Simulation summary

freestanding (010)-oriented ZrO$_{2}$ thin film 6 cation layers thick, cut from the ferroelectric orthorhombic Pca2_1 phase, polar axis c, with 2 × (O replaced by 2 F) on each face per 27 Å² cell by r²SCAN+rVV10 (remark: not checked against measurements; it may have no barrier to the lower form; only metastable) -> film-center polar displacement along the bulk polar direction divided by the bulk polar displacement 88 %, abs. IP polar displacement, cations vs. anions, film center 0.254 Å, magnitude of the out-of-plane cation–anion polar displacement at the film center 0.005 Å
freestanding (010)-oriented HfO$_{2}$ thin film 6 cation layers thick, cut from the ferroelectric orthorhombic Pca2_1 phase, polar axis c, 2×1 cell, bare by r²SCAN+rVV10 (remark: not checked against measurements) -> film-center polar displacement along the bulk polar direction divided by the bulk polar displacement 88 %, abs. IP polar displacement, cations vs. anions, film center 0.253 Å, magnitude of the out-of-plane cation–anion polar displacement at the film center 0.000 Å
freestanding (100)-oriented Hf$_{0.5}$Zr$_{0.5}$O$_{2}$ thin film 6 cation layers thick, cut from the ferroelectric orthorhombic Pca2_1 phase, polar axis c, Hf and Zr in alternate planes, with 2 H2O taken up on each face per 26 Å² cell by r²SCAN+rVV10 (remark: not checked against measurements) -> film-center polar displacement along the bulk polar direction divided by the bulk polar displacement 99 %, abs. IP polar displacement, cations vs. anions, film center 0.285 Å, polar cation shift u$_{⊥}$ w.r.t. anions (film center, toward the + face) 0.006 Å